Crystal & Space group & Case & Functional & CBM depth below vacuum [eV] \\
\hline
MgZnO2 & Pmn21 & (100) surface, 9.8 Å film & SCAN & 3.4 \\